zinc-blende ZnS (F-43m) by hybrid DFT (HSE06) => calculated energy gap 3.37 eV; vs expt.: band gap 3.7 eV (zinc blende)
SnMg₃SrN₄ (P4₂/m) by r2SCANh => calculated energy gap 2.63 eV